Calculated properties

Q: What does DFT-PBEsol give for the (11-20) face of trigonal CaCsSbBr6 [P312] (14.7-Å-thick slab)?
A: The ionization potential (IP) is 6.5 eV.

Task: estimate the DFT-r2SCAN result for the (100) face of tetragonal Al3Ga2As3Sb2 [I-4m2] (4.2-Å-thick slab).
Answer: ionization potential (IP) 5.1 eV

Task: estimate the vdW-DF-cx result for the (110) face of tetragonal Cd2SSe [I-42d] (6.3-Å-thick slab).
Answer: ionization potential (IP) 5.8 eV

Q: What does DFT-r2SCAN give for the (100) face of monoclinic AgYS2 [P2/m] (6.5-Å-thick slab)?
A: The ionization potential (IP) is 5.2 eV.